Simulation summary

We ran r²SCAN+rVV10 on Ba₄IrPd (space group C2/c, No. 15) and found that its interlayer d-spacing of the bulk is 8.81 Å and its shortest distance between atoms in adjacent layers is 4.38 Å. When Ti on Al's site in Al4TiO8 (space group C2/m) (site 4i at 0.24 0 0.63) is calculated with HSE06 (remark: further charges may be stable), the (+/0) charge transition level above the VBM is 3.56 eV and the (+/0) charge transition level below the CBM is 0.61 eV. When Sn on As's site in SbAsTeSe2 (space group R3m) (in the growth that favours it most) is calculated with r²SCAN+rVV10 with HSE06 band edges, the formation energy (charge -1, Fermi level at VBM) is 0.62 eV. When the (10-10) surface of hexagonal FeGe (space group P6/mmm) (ending in Ge over 2 Fe) is calculated with r²SCAN, the WF is 4.50 eV. When the (0001) facet of Sr₅(AsO₄)₃F apatite (half a layer of Sr termination above 3 O, from the bulk band edges) is calculated with r²SCAN, the ionisation energy is 6.17 eV. When the (100) facet of inverse Heusler Fe₂CoGe (half a layer of FeGe termination above FeCo) is calculated with r²SCAN, the μ_loc (topmost Fe atoms) is 3.07 μB and the μ_loc (topmost Co atoms) is 1.56 μB. We ran r²SCAN on the (110) facet of Lu₂Cu₂O₅ (space group Pna2₁, No. 33) (CuO termination above half a layer of Lu, O and Lu) and found that its calculated forbidden gap width at the crystal surface is 0.37 eV. We ran r²SCAN on the (10-11) surface of Sc3HfAl8 (space group R3m) (ending in half a plane of Al over Sc, 3 Al, Sc, Al and Hf) and found that its WF is 3.91 eV. When Cr on Ge's site in Ca4GeP4 (space group P42/nmc) is calculated with r²SCAN with HSE06 band edges (remark: further charges may be stable), the (+/0) charge transition level above the VBM is 0.38 eV and the (+/0) charge transition level below the CBM is 0.43 eV. When the (001) facet of Sr₂Sn (space group Pnma, No. 62) (Sr termination above Sn, from the bulk band edges) is calculated with HSE06, the ionisation energy is 2.58 eV. We ran HSE06 on Ru hopping between interstitial positions in wurtzite gallium mononitride (+2 charge state) (remark: At the highest saddle the closed shell isn't the lowest electronic state; If the spin changes on the way, to 2 unpaired electrons, the barrier in r2SCAN could be as low as 2.25 eV; If the spin changes on the way, to 2 unpaired electrons, the barrier in HSE06 could be as low as 2.46 eV; this method missed its lab check) and found that its barrier height for (0 0 1) in-plane migration is 2.81 eV. We ran r²SCAN with HSE06 band edges on a Ta_Al center in w-aluminium nitride (growth conditions giving the lowest defect formation energy) and found that its formation energy for E_F in the middle of the band gap is 2.18 eV. When an As_Al center in luzonite Ga₃AlAs₄ is calculated with HSE06, the emission bandwidth at room temperature for electron capture by a center of charge +2 is 0.23 eV. We ran r²SCAN+rVV10 on Pd2CrSe6 (space group C2/m) and found that its work function W of the 2D sheet is 5.77 eV, its net moment μ_net of the free-standing layer is 2.69 μB per formula unit, its geometric thickness of one layer (without vdW radii) is 2.94 Å, its interlayer d-spacing of the bulk is 5.49 Å and its shortest distance between atoms in adjacent layers is 3.11 Å. We ran r²SCAN on the (110) facet of Rh₂CuGe (space group Fm-3m, No. 225) (Rh₂CuGe termination above Rh₂CuGe) and found that its mean tensile surface stress (τ_11 + τ_22)/2 is 3.1 N/m. We ran r²SCAN on the (10-10) facet of NiNb₃Se₆ (space group P6₃22, No. 182) (half a layer of Nb₂Se₄ termination above NiNb₂Se₄) and found that its E_surf is 1.00 J m⁻². When C₆H₂₄Ba₂N₂NiO₂₄ (space group P-1, No. 2) is calculated with r²SCAN+U+rVV10, the formation energy is -1.17 eV per atom. We ran r²SCAN+U on As and Fe on each other's sites in FeAsO4 (space group P-1) (charge: 0) and found that its ΔE for site exchange of a nearby atom pair is 2.84 eV. When a V_Zn center in kesterite Ag₂ZnGeSe₄ (growth conditions giving the lowest defect formation energy) is calculated with r²SCAN with HSE06 band edges (remark: further charges may be stable), the formation energy (charge +2, Fermi level at VBM) is 1.67 eV, the formation energy (charge +1, Fermi level at VBM) is 1.57 eV, the formation energy (charge 0, Fermi level at VBM) is 1.35 eV, the formation energy (charge -1, Fermi level at VBM) is 1.67 eV and the formation energy (charge -2, Fermi level at VBM) is 1.97 eV. We ran HSE06 on an O_N center in Ba₃Sr₃Sb₂N₂ (space group P6₃/mmc, No. 194) and found that its (+/0) charge transition level above the VBM is 1.34 eV and its (+/0) charge transition level below the CBM is 0.00 eV. When the (110) facet of ZnAlON (space group Pmc2₁, No. 26) (ZnAlON termination above ZnAlON, from the bulk band edges) is calculated with HSE06, the CBM depth below vacuum is 3.07 eV. We ran r²SCAN on the (100) surface of Hf4CuP (space group P4/mcc) (ending in half a plane of Cu over Hf) and found that its E_surf is 2.21 J m⁻². When the (010) facet of Ba₂Ir₂InSn₃ (space group Cm, No. 8) (Ba₂Ir₂InSn₃ termination above Ba₂Ir₂InSn₃) is calculated with r²SCAN, the E_surf is 0.96 J m⁻². When a nearest-neighbor V_Zn–Cu_Zn pair in zincite (zinc monoxide) is calculated with HSE06, the pair binding energy for (Cu_Zn–V_Zn)⁺ from Cu_Zn⁰ + V_Zn⁺ (isolated defects minus complex) is 0.38 eV, the pair binding energy for (Cu_Zn–V_Zn)⁰ from Cu_Zn⁰ + V_Zn⁰ (isolated defects minus complex) is 0.35 eV, the pair binding energy for (Cu_Zn–V_Zn)⁻ from Cu_Zn⁰ + V_Zn⁻ (isolated defects minus complex) is 0.35 eV and the pair binding energy for (Cu_Zn–V_Zn)²⁻ from Cu_Zn⁰ + V_Zn²⁻ (isolated defects minus complex) is 0.27 eV.